Task: estimate the DFT-r2SCAN result for SrNiGa₆ (space group P4/mmm).
Answer: modulus of the nickel nuclear quadrupole coupling e²Qq/h 5.65 MHz and frequency of the uppermost Ni NQR line 2.82 MHz